{"formula": "Ba3Sr3Ca", "sg": "P63/m", "case": "(0001) surface, 10.3 Å film", "xc": "vdW-DF-cx", "remark": "doubtful", "work function φ [eV]": 0.79}